Calculated properties

| Compound | System | Theory | Remark | Most stable charge state over the full Si bandgap [e] |
|---|---|---|---|---|
| near-interface O interstitial in SiO₂/Si(111) | 0.6 Å into the Si from interface 1, bonded to 2 Si at charge 0, bonded to 2 Si at charge -2 | hybrid DFT (HSE06) | one site in one model; shallow levels aren't counted | 0.00 |
| interstitial O near the interface of HfO2/SiO2 on Si(001) | 0.1 Å into the amorphous SiO2 from interface 2, the first interface of SiO2 with HfO2, bonded to 1 Hf + 1 O + 1 Si at charge 0, bonded to 1 Hf + 1 Si at charge -2 | hybrid DFT (HSE06) | one site in one model; shallow levels aren't counted; the defect moves or rebonds away from this site; its depth differs with its charge | -2 |
| substitutional Sb on a threefold-coordinated Si site with three Si neighbors near the Si₂N₂O/Si(001) interface | 1.0 Å into the Si from interface 2 | hybrid DFT (HSE06) | one site in one model; shallow levels aren't counted | 0.00 |